With r2SCAN, we obtain for neutral v_In in GaMn2InO6 (No. 146) (40-atom cell) an average nearest-neighbor outward relaxation at the defect site of 0.140 angstrom and a maximum host-atom displacement of 0.285 angstrom.